Relaxed structures from a DFT study of these cases:
- an O vacancy with added 2 F near the interface of SiO2 on Si(001) (model 2)
- an O vacancy near the interface of SiO2 on Si(001) (model 2)

They can include metastable forms and reference structures, such as a clean host or a free molecule. Learned potentials proposed many of the starting structures, and made any amorphous part.

A periodic cell (F2H6O83Si167), relaxed in r2SCAN:
258
Lattice="12.1738 0 0 0 12.1738 0 0.0833 -0.0539 29.9199" pbc="T T T"
H 12.108 8.168 0.056
Si 9.065 6.967 0.259
Si 7.009 10.743 0.549
Si 4.086 5.249 0.676
O 7.838 7.938 0.703
Si 0.926 0.401 0.819
O 8.599 5.582 0.955
Si 10.046 3.007 1.092
O 3.851 6.802 1.063
Si 11.166 7.759 1.113
H 3.497 1.227 1.158
Si 4.881 1.757 1.241
Si 0.008 4.098 1.218
O 2.038 11.419 1.15
Si 10.902 11.634 1.263
O 2.978 9.098 1.893
Si 7.299 8.853 1.97
Si 6.135 0.053 2.218
Si 8.727 4.584 2.247
Si 1.123 2.334 2.292
Si 4.722 3.761 2.378
Si 3.533 7.648 2.421
Si 9.913 1.145 2.48
Si 12.05 6.062 2.473
Si 10.993 9.656 2.48
Si 2.507 10.562 2.462
Si 6.729 4.267 3.539
Si 5.578 7.996 3.518
Si 7.923 0.658 3.635
Si 9.029 9.189 3.632
Si 4.348 11.491 3.621
Si 2.944 3 3.683
Si 1.792 6.668 3.709
Si 10.27 5.452 3.83
Si 0.635 10.221 3.838
Si 11.64 1.808 3.871
Si 6.125 6.12 4.9
Si 3.673 1.159 4.976
Si 7.304 2.472 4.991
Si 9.635 7.346 5.047
Si 4.934 9.71 5.022
Si 8.49 10.995 5.022
Si 2.388 4.832 5.055
Si 0.047 12.106 5.13
Si 10.971 3.648 5.16
Si 1.221 8.424 5.171
Si 5.485 1.822 6.349
Si 4.289 5.469 6.308
Si 1.894 0.557 6.418
Si 9.111 3.026 6.423
Si 7.854 6.696 6.404
Si 11.501 7.88 6.431
Si 3.102 9.085 6.406
Si 6.704 10.353 6.405
Si 10.336 11.536 6.403
Si 0.616 4.262 6.487
Si 6.097 0.005 7.737
Si 4.884 3.651 7.715
Si 3.681 7.26 7.742
Si 9.742 1.188 7.759
Si 1.254 2.391 7.769
Si 8.502 4.865 7.761
Si 12.142 6.082 7.815
Si 7.281 8.524 7.765
Si 10.942 9.721 7.775
Si 2.486 10.912 7.771
Si 7.926 0.575 9.105
Si 11.589 1.768 9.114
Si 3.072 3.028 9.112
Si 6.692 4.239 9.12
Si 10.321 5.451 9.15
Si 1.835 6.704 9.115
Si 5.468 7.904 9.124
Si 9.116 9.109 9.116
Si 0.627 10.322 9.107
Si 4.296 11.561 9.117
Si 2.446 4.865 10.448
Si 3.674 1.193 10.486
Si 7.297 2.38 10.458
Si 10.951 3.589 10.456
Si 6.108 6.09 10.469
Si 9.732 7.307 10.483
Si 1.232 8.525 10.499
Si 4.875 9.741 10.481
Si 8.539 10.934 10.477
Si 0.032 12.122 10.501
Si 9.127 2.948 11.803
Si 0.609 4.238 11.78
Si 4.28 5.475 11.801
Si 7.92 6.719 11.845
Si 11.553 7.925 11.843
Si 6.71 10.345 11.819
Si 1.868 0.553 11.867
Si 5.493 1.778 11.855
Si 3.05 9.173 11.859
Si 10.378 11.487 11.856
Si 1.258 2.429 13.128
Si 8.515 4.812 13.081
Si 12.134 6.059 13.12
Si 3.699 7.323 13.132
Si 9.73 1.12 13.19
Si 4.91 3.651 13.153
Si 7.365 8.591 13.211
Si 6.05 12.1 13.23
Si 10.989 9.705 13.311
Si 2.44 10.932 13.341
Si 11.61 1.782 14.441
Si 1.814 6.721 14.368
Si 3.095 3.029 14.48
Si 6.747 4.255 14.503
Si 10.287 5.414 14.455
Si 5.531 7.949 14.498
Si 7.888 0.479 14.556
Si 9.151 9.149 14.699
Si 4.295 11.477 14.722
Si 0.606 10.327 14.754
Si 2.554 4.965 15.684
Si 7.409 2.405 15.78
Si 10.984 3.588 15.77
Si 6.37 6.191 15.794
Si 3.713 1.266 15.913
Si 9.419 7.095 15.865
Si 12.151 0.122 16.001
Si 1.172 8.33 15.961
Si 4.87 9.556 16.108
Si 8.503 10.974 16.144
O 7.882 6.638 16.421
Si 0.621 4.464 16.953
Si 4.244 6.034 17.001
Si 9.324 2.602 17.131
Si 11.507 7.267 17.122
Si 10.101 0.278 17.245
Si 5.604 1.978 17.163
Si 1.847 0.852 17.267
Si 3.217 8.21 17.289
Si 6.759 9.957 17.526
O 12.143 5.833 17.609
O 5.42 3.359 18.009
H 2.213 11.929 18.2
O 6.011 0.851 18.252
Si 1.588 2.931 18.402
O 8.969 3.411 18.538
O 11.366 8.084 18.511
Si 4.353 4.399 18.646
O 2.997 3.553 18.938
O 2.986 8.489 18.898
Si 6.032 11.602 19.007
O 9.942 10.161 19.184
Si 7.306 8.394 19.327
O 8.858 7.843 19.386
Si 10.503 11.663 19.402
O 6.274 7.128 19.465
Si 10.27 8.633 19.541
O 4.55 11.349 19.627
F 0.758 2.704 19.742
O 12.08 11.716 19.828
Si 8.913 3.212 20.146
O 4.929 4.924 20.062
O 7.097 11.695 20.227
O 7.936 1.977 20.499
Si 2.946 8.296 20.51
O 10.442 2.884 20.577
Si 5.418 6.357 20.628
H 7.095 9.201 20.551
O 9.671 0.059 20.677
O 2.345 0.016 20.806
Si 8.133 0.462 21.028
O 8.334 4.481 20.983
O 4.1 7.244 20.984
O 1.458 7.86 20.98
O 10.987 8.608 20.976
Si 3.666 11.251 20.975
O 3.246 9.714 21.209
Si 0.765 12.103 21.158
Si 12.201 7.862 21.747
O 0.199 1.301 21.78
O 11.714 6.322 21.844
Si 11.266 2.451 21.894
O 6.376 6 21.894
O 0.632 10.937 22.248
O 4.565 11.697 22.233
Si 7.389 4.78 22.285
H 7.896 0.323 22.463
O 11.942 3.753 22.53
O 6.585 3.43 22.699
F 10.148 1.87 22.861
Si 11.926 5.274 23.044
O 0.095 8.616 23.193
Si 12.207 10.205 23.543
O 8.275 5.189 23.583
O 5.006 1.573 23.73
O 1.163 5.679 23.697
Si 4.608 0.016 23.767
O 10.71 10.785 23.792
Si 6.149 2.653 24.055
O 10.795 5.476 24.167
O 3.142 11.952 24.416
O 5.699 11.398 24.643
Si 9.41 4.878 24.706
O 7.403 1.892 24.753
O 0.962 10.516 24.84
O 8.206 10.698 24.779
O 9.593 3.292 24.959
O 3.279 5.239 25.001
O 5.683 6.344 24.992
O 6.35 8.887 24.983
Si 9.733 11.141 25.038
O 5.52 3.74 25.063
Si 1.688 5.376 25.181
O 9.694 0.576 25.303
Si 6.737 10.41 25.364
Si 8.852 1.956 25.484
Si 4.784 5.094 25.499
Si 2.38 10.998 25.469
O 1.03 3.951 25.624
O 3.3 9.723 25.848
Si 6.033 7.622 25.92
O 9.121 5.621 26.105
O 1.29 6.608 26.167
O 10.298 10.19 26.219
O 2.932 2.412 26.619
O 0.456 1.541 26.82
Si 1.397 2.886 26.793
O 7.298 7.325 26.88
O 4.772 7.89 26.889
O 2.142 11.742 26.881
O 6.676 10.555 26.995
O 8.636 2.193 27.068
O 4.743 5.13 27.117
H 3.648 2.655 27.216
Si 3.688 9.011 27.258
Si 8.234 6.101 27.354
O 11.982 8.477 27.466
Si 1.07 7.423 27.555
Si 11.112 9.861 27.563
Si 0.896 0.212 27.673
O 7.312 4.841 27.816
O 2.377 8.326 27.906
O 12.004 11.186 27.858
O 5.465 2.91 28.102
O 1.128 3.672 28.164
Si 5.778 4.506 28.174
O 5.48 0.29 28.285
O 4.402 10.047 28.294
Si 5.815 10.863 28.362
O 9.28 0.14 28.516
Si 8.835 1.697 28.572
O 9.156 6.632 28.573
O 0.908 6.272 28.704
O 9.992 9.772 28.759
Si 5.849 1.66 29.074
O 1.266 0.726 29.169
Si 1.293 4.789 29.296
O 7.439 1.767 29.381
O 9.847 2.647 29.404
O 5.472 5.125 29.625
Si 9.383 11.073 29.591
O 2.863 4.726 29.757

A periodic cell (F2H6O83Si167), relaxed in r2SCAN:
258
Lattice="12.1738 0 0 0 12.1738 0 0.0833 -0.0539 29.9199" pbc="T T T"
H 12.102 8.187 0.064
Si 9.056 6.968 0.259
Si 7.023 10.763 0.556
Si 4.048 5.248 0.694
O 7.838 7.965 0.672
Si 0.924 0.422 0.835
O 8.57 5.613 0.996
H 3.517 1.229 1.142
Si 10.034 3.018 1.106
O 3.815 6.804 1.066
Si 11.157 7.766 1.113
Si 4.9 1.764 1.239
Si 12.167 4.102 1.237
O 2.035 11.433 1.15
Si 10.901 11.652 1.263
O 2.972 9.107 1.893
Si 7.303 8.86 1.957
Si 6.141 0.061 2.225
Si 1.12 2.344 2.308
Si 8.716 4.591 2.263
Si 4.716 3.763 2.385
Si 3.52 7.657 2.424
Si 9.909 1.154 2.489
Si 12.043 6.072 2.478
Si 10.986 9.667 2.475
Si 2.504 10.573 2.46
Si 6.721 4.267 3.548
Si 5.577 7.998 3.505
Si 7.924 0.66 3.644
Si 9.027 9.189 3.627
Si 4.348 11.496 3.619
Si 2.944 3 3.691
Si 1.787 6.674 3.714
Si 10.268 5.452 3.838
Si 0.631 10.226 3.833
Si 11.638 1.811 3.88
Si 6.122 6.125 4.896
Si 3.673 1.158 4.979
Si 7.302 2.473 4.996
Si 9.633 7.348 5.046
Si 4.934 9.71 5.014
Si 8.49 10.992 5.02
Si 2.387 4.835 5.056
Si 0.047 12.106 5.131
Si 10.971 3.65 5.167
Si 1.218 8.429 5.168
Si 4.289 5.471 6.306
Si 1.895 0.554 6.419
Si 5.484 1.82 6.351
Si 9.109 3.024 6.425
Si 7.852 6.696 6.399
Si 11.501 7.877 6.427
Si 3.103 9.085 6.399
Si 6.703 10.351 6.398
Si 10.336 11.531 6.4
Si 0.618 4.26 6.49
Si 6.1 0.001 7.731
Si 4.884 3.651 7.711
Si 3.681 7.262 7.736
Si 9.743 1.183 7.755
Si 1.256 2.388 7.77
Si 8.5 4.864 7.756
Si 12.143 6.08 7.811
Si 7.282 8.523 7.757
Si 10.945 9.716 7.769
Si 2.489 10.909 7.768
Si 7.929 0.566 9.098
Si 11.59 1.762 9.11
Si 3.076 3.024 9.11
Si 6.693 4.238 9.116
Si 10.32 5.444 9.142
Si 1.837 6.7 9.108
Si 5.47 7.904 9.115
Si 9.12 9.098 9.103
Si 0.629 10.316 9.101
Si 4.302 11.556 9.111
Si 7.301 2.374 10.446
Si 10.951 3.583 10.449
Si 2.451 4.862 10.443
Si 3.683 1.186 10.479
Si 6.109 6.092 10.459
Si 9.73 7.297 10.473
Si 1.234 8.518 10.488
Si 4.885 9.739 10.475
Si 8.55 10.921 10.462
Si 0.032 12.114 10.495
Si 5.507 1.767 11.846
Si 9.126 2.941 11.796
Si 0.611 4.232 11.767
Si 4.287 5.475 11.794
Si 7.919 6.713 11.84
Si 11.552 7.916 11.825
Si 3.057 9.164 11.841
Si 6.732 10.328 11.806
Si 1.875 0.539 11.852
Si 10.377 11.477 11.851
Si 1.265 2.417 13.104
Si 4.928 3.646 13.135
Si 8.506 4.804 13.071
Si 12.133 6.053 13.102
Si 3.702 7.322 13.125
Si 9.725 1.112 13.182
Si 7.37 8.578 13.217
Si 6.09 12.084 13.21
Si 10.986 9.686 13.295
Si 2.448 10.914 13.322
Si 1.81 6.721 14.35
Si 11.617 1.766 14.409
Si 3.11 3.017 14.441
Si 10.28 5.414 14.43
Si 6.751 4.24 14.51
Si 5.534 7.93 14.504
Si 7.9 0.482 14.579
Si 9.158 9.142 14.706
Si 0.606 10.299 14.726
Si 4.337 11.434 14.665
Si 2.561 4.956 15.64
Si 10.985 3.582 15.717
Si 3.794 1.229 15.813
Si 7.426 2.411 15.82
Si 6.361 6.168 15.807
Si 9.414 7.079 15.863
Si 12.165 0.097 15.955
Si 1.159 8.314 15.959
Si 4.883 9.544 16.105
Si 8.536 10.976 16.163
O 7.878 6.62 16.423
Si 0.624 4.453 16.88
Si 4.214 5.999 17.007
Si 1.937 0.786 17.101
Si 9.371 2.61 17.134
Si 11.496 7.235 17.132
Si 5.596 1.963 17.169
Si 10.152 0.289 17.267
Si 3.213 8.197 17.272
Si 6.771 9.956 17.532
O 12.153 5.801 17.584
O 5.307 3.317 18.028
H 2.255 11.937 18.134
Si 1.561 2.817 18.203
O 5.984 0.838 18.265
O 9.085 3.446 18.543
O 11.328 8.004 18.543
Si 4.223 4.344 18.662
O 2.985 8.496 18.876
O 2.869 3.464 18.954
Si 6.053 11.595 19.026
O 10.037 10.191 19.137
F 0.457 2.166 19.197
Si 7.26 8.383 19.341
O 6.274 7.07 19.444
Si 10.573 11.692 19.441
O 8.834 7.917 19.458
Si 10.274 8.662 19.553
O 4.59 11.295 19.664
O 12.123 11.76 19.937
O 4.803 4.915 20.063
Si 8.996 3.26 20.155
O 7.125 11.731 20.24
O 8.032 2.005 20.461
Si 2.923 8.3 20.486
F 0.73 4.06 20.623
Si 5.376 6.332 20.603
H 6.956 9.178 20.555
O 9.704 0.044 20.71
O 10.5 2.969 20.664
O 2.414 0.093 20.794
O 1.445 7.807 20.932
Si 8.179 0.496 21.019
O 8.347 4.513 20.962
O 4.107 7.284 20.967
O 11.011 8.685 20.978
Si 3.666 11.245 20.987
Si 0.839 0.133 21.189
O 3.142 9.734 21.189
Si 11.928 3.064 21.391
O 0.399 1.616 21.68
Si 12.219 7.93 21.746
O 6.33 5.954 21.866
O 11.637 6.437 21.967
Si 7.398 4.788 22.265
O 4.56 11.624 22.272
O 0.677 11.286 22.412
H 7.941 0.415 22.462
O 6.654 3.408 22.704
O 11.722 3.852 22.777
O 0.238 8.788 23.116
Si 11.85 5.406 23.183
O 8.28 5.257 23.545
Si 0.085 10.343 23.56
O 5.039 1.553 23.692
Si 4.624 0 23.785
O 1.127 5.779 23.761
O 10.712 10.777 23.786
Si 6.16 2.646 24.049
O 10.748 5.642 24.329
O 3.167 11.98 24.464
Si 9.375 4.894 24.693
O 5.712 11.392 24.674
O 7.384 1.892 24.808
O 9.579 3.281 24.774
O 8.218 10.701 24.799
O 0.958 10.585 24.912
O 5.5 3.742 25.026
O 3.271 5.248 24.981
O 5.675 6.348 24.989
O 6.373 8.879 25.018
Si 9.745 11.154 25.027
O 9.711 0.604 25.208
Si 1.691 5.411 25.214
Si 8.879 1.981 25.438
Si 6.753 10.405 25.391
Si 4.774 5.094 25.483
Si 2.393 11.04 25.521
O 1.015 3.988 25.633
Si 6.024 7.61 25.939
O 3.29 9.747 25.892
O 9.008 5.486 26.139
O 1.332 6.629 26.226
O 10.322 10.246 26.231
O 2.92 2.474 26.612
O 0.452 1.562 26.829
Si 1.38 2.917 26.798
O 7.268 7.279 26.916
O 4.752 7.888 26.89
O 2.176 11.792 26.933
O 8.779 2.255 27.026
O 6.697 10.552 27.021
O 4.728 5.131 27.1
H 3.627 2.642 27.245
Si 3.688 9.018 27.29
Si 8.186 6.042 27.393
O 11.99 8.503 27.482
Si 1.076 7.448 27.602
Si 11.128 9.893 27.573
Si 0.905 0.247 27.699
O 7.269 4.796 27.887
O 12.029 11.208 27.885
O 2.381 8.349 27.963
O 5.379 2.903 28.107
O 1.091 3.699 28.167
Si 5.72 4.493 28.187
O 5.473 0.285 28.288
O 4.425 10.036 28.326
Si 5.829 10.864 28.382
O 9.282 0.169 28.499
Si 8.864 1.735 28.536
O 9.144 6.586 28.581
O 0.891 6.294 28.745
O 9.996 9.8 28.757
Si 5.84 1.663 29.059
O 1.26 0.776 29.192
O 7.436 1.82 29.284
Si 1.262 4.798 29.314
O 9.852 2.664 29.415
O 5.417 5.128 29.629
Si 9.386 11.105 29.583
O 2.827 4.715 29.78

A periodic cell (F2H6O83Si167), relaxed in r2SCAN:
258
Lattice="12.1738 0 0 0 12.1738 0 0.0833 -0.0539 29.9199" pbc="T T T"
H 12.103 8.187 0.065
Si 9.058 6.969 0.259
Si 7.022 10.763 0.556
Si 4.046 5.247 0.692
O 7.84 7.968 0.669
Si 0.923 0.421 0.835
O 8.568 5.616 0.999
H 3.517 1.227 1.141
Si 10.034 3.019 1.106
O 3.809 6.801 1.065
Si 11.158 7.766 1.114
Si 4.899 1.763 1.239
Si 12.167 4.102 1.238
O 2.034 11.433 1.15
Si 10.9 11.652 1.263
O 2.971 9.106 1.893
Si 7.304 8.86 1.955
Si 6.14 0.061 2.225
Si 1.119 2.344 2.308
Si 8.716 4.591 2.264
Si 4.715 3.762 2.384
Si 3.519 7.656 2.424
Si 9.909 1.154 2.489
Si 12.043 6.072 2.479
Si 10.986 9.667 2.475
Si 2.503 10.572 2.46
Si 6.72 4.266 3.547
Si 5.577 7.997 3.502
Si 7.924 0.659 3.643
Si 9.026 9.188 3.627
Si 4.347 11.495 3.618
Si 2.944 2.999 3.691
Si 1.786 6.673 3.715
Si 10.268 5.452 3.839
Si 0.631 10.225 3.833
Si 11.637 1.81 3.881
Si 6.121 6.125 4.896
Si 3.672 1.158 4.979
Si 7.301 2.472 4.995
Si 9.633 7.347 5.046
Si 4.934 9.708 5.012
Si 8.489 10.991 5.02
Si 2.386 4.834 5.056
Si 0.046 12.105 5.131
Si 10.971 3.649 5.167
Si 1.217 8.429 5.169
Si 4.289 5.471 6.305
Si 1.894 0.554 6.419
Si 5.484 1.819 6.351
Si 9.109 3.024 6.425
Si 7.852 6.695 6.399
Si 11.5 7.877 6.427
Si 3.102 9.085 6.398
Si 6.702 10.35 6.397
Si 10.336 11.53 6.4
Si 0.618 4.259 6.49
Si 6.099 0 7.731
Si 4.884 3.651 7.711
Si 3.681 7.261 7.736
Si 9.743 1.182 7.755
Si 1.256 2.387 7.771
Si 8.5 4.864 7.756
Si 12.143 6.079 7.811
Si 7.281 8.522 7.756
Si 10.945 9.716 7.769
Si 2.489 10.909 7.768
Si 7.928 0.565 9.098
Si 11.59 1.761 9.11
Si 3.076 3.023 9.11
Si 6.693 4.237 9.116
Si 10.32 5.443 9.142
Si 1.837 6.699 9.107
Si 5.47 7.904 9.115
Si 9.119 9.098 9.103
Si 0.628 10.315 9.1
Si 4.302 11.555 9.11
Si 7.301 2.374 10.445
Si 10.951 3.583 10.449
Si 2.451 4.862 10.443
Si 3.683 1.185 10.479
Si 6.109 6.092 10.459
Si 9.729 7.297 10.472
Si 1.234 8.518 10.488
Si 4.884 9.738 10.475
Si 8.549 10.92 10.462
Si 0.032 12.113 10.495
Si 5.507 1.766 11.846
Si 9.126 2.94 11.796
Si 0.611 4.232 11.767
Si 4.286 5.474 11.794
Si 7.919 6.712 11.84
Si 11.552 7.915 11.824
Si 3.057 9.163 11.842
Si 6.731 10.327 11.807
Si 1.875 0.538 11.852
Si 10.376 11.476 11.85
Si 1.265 2.417 13.104
Si 4.928 3.646 13.134
Si 8.505 4.804 13.071
Si 12.133 6.053 13.102
Si 3.702 7.322 13.126
Si 9.725 1.111 13.182
Si 7.37 8.577 13.217
Si 6.089 12.084 13.21
Si 10.986 9.686 13.295
Si 2.448 10.914 13.322
Si 11.617 1.765 14.408
Si 3.11 3.016 14.441
Si 10.28 5.414 14.43
Si 1.809 6.721 14.35
Si 6.751 4.239 14.51
Si 5.534 7.93 14.504
Si 7.9 0.481 14.579
Si 9.158 9.142 14.706
Si 0.605 10.299 14.726
Si 4.337 11.433 14.665
Si 2.562 4.955 15.639
Si 10.985 3.581 15.716
Si 3.794 1.229 15.813
Si 7.426 2.41 15.82
Si 6.361 6.167 15.807
Si 9.414 7.078 15.863
Si 12.165 0.096 15.954
Si 1.158 8.314 15.96
Si 4.882 9.544 16.105
Si 8.536 10.975 16.163
O 7.878 6.62 16.423
Si 0.625 4.451 16.878
Si 4.214 5.999 17.006
Si 1.937 0.784 17.101
Si 9.372 2.61 17.133
Si 11.495 7.233 17.134
Si 5.596 1.963 17.169
Si 10.152 0.289 17.266
Si 3.212 8.197 17.272
Si 6.77 9.956 17.532
O 12.155 5.798 17.582
O 5.307 3.317 18.028
H 2.256 11.933 18.132
Si 1.562 2.817 18.202
O 5.983 0.839 18.265
O 9.087 3.445 18.543
O 11.327 7.995 18.549
Si 4.223 4.344 18.662
O 2.984 8.495 18.876
O 2.869 3.464 18.954
Si 6.052 11.595 19.026
O 10.045 10.19 19.131
F 0.456 2.168 19.196
Si 7.257 8.384 19.342
O 6.274 7.069 19.444
Si 10.575 11.692 19.439
O 8.832 7.922 19.462
Si 10.275 8.661 19.554
O 4.59 11.294 19.663
O 12.125 11.762 19.936
O 4.803 4.914 20.063
Si 8.996 3.26 20.154
O 7.125 11.73 20.239
O 8.033 2.003 20.46
Si 2.923 8.3 20.487
F 0.729 4.062 20.622
Si 5.376 6.331 20.603
H 6.948 9.178 20.555
O 9.704 0.04 20.708
O 10.499 2.968 20.666
O 2.415 0.094 20.793
O 1.444 7.807 20.932
Si 8.18 0.495 21.018
O 8.345 4.512 20.959
O 4.106 7.284 20.967
O 11.011 8.687 20.98
Si 3.667 11.245 20.986
Si 0.839 0.134 21.189
O 3.142 9.734 21.189
Si 11.928 3.065 21.39
O 0.4 1.617 21.678
Si 12.219 7.931 21.747
O 6.33 5.954 21.866
O 11.637 6.438 21.97
Si 7.399 4.788 22.264
O 4.561 11.624 22.272
O 0.677 11.287 22.411
H 7.943 0.414 22.461
O 6.655 3.409 22.705
O 11.723 3.853 22.777
O 0.239 8.789 23.117
Si 11.851 5.407 23.185
O 8.284 5.258 23.541
Si 0.086 10.345 23.559
O 5.042 1.552 23.691
Si 4.625 -0.001 23.785
O 1.129 5.779 23.76
O 10.713 10.778 23.786
Si 6.161 2.645 24.049
O 10.751 5.641 24.331
O 3.168 11.982 24.464
Si 9.376 4.895 24.692
O 5.712 11.39 24.673
O 7.385 1.892 24.808
O 9.579 3.283 24.775
O 8.219 10.703 24.798
O 0.958 10.587 24.912
O 5.498 3.74 25.026
O 3.275 5.253 24.982
O 5.683 6.345 24.991
O 6.378 8.878 25.019
Si 9.746 11.155 25.027
O 9.713 0.605 25.209
Si 1.694 5.411 25.214
Si 8.88 1.982 25.438
Si 6.755 10.405 25.391
Si 4.777 5.095 25.483
Si 2.393 11.041 25.521
O 1.022 3.985 25.631
Si 6.027 7.609 25.94
O 3.29 9.747 25.891
O 9.005 5.489 26.136
O 1.33 6.627 26.227
O 10.323 10.246 26.231
O 2.921 2.47 26.622
O 0.453 1.56 26.829
Si 1.38 2.916 26.799
O 7.267 7.28 26.923
O 4.751 7.886 26.887
O 2.177 11.792 26.934
O 8.779 2.255 27.026
O 6.698 10.554 27.021
O 4.731 5.13 27.101
H 3.628 2.649 27.252
Si 3.689 9.018 27.288
Si 8.187 6.042 27.395
O 11.99 8.503 27.482
Si 1.076 7.447 27.602
Si 11.129 9.893 27.573
Si 0.906 0.247 27.699
O 7.272 4.796 27.89
O 12.029 11.207 27.886
O 2.381 8.349 27.961
O 5.38 2.904 28.108
O 1.084 3.7 28.165
Si 5.722 4.494 28.189
O 5.472 0.285 28.288
O 4.426 10.035 28.324
Si 5.829 10.864 28.381
O 9.283 0.168 28.499
Si 8.864 1.735 28.536
O 9.148 6.584 28.582
O 0.893 6.294 28.746
O 9.996 9.8 28.757
Si 5.841 1.663 29.06
O 1.259 0.776 29.192
O 7.437 1.817 29.285
Si 1.261 4.798 29.313
O 9.852 2.664 29.415
O 5.418 5.129 29.63
Si 9.386 11.105 29.583
O 2.828 4.711 29.775
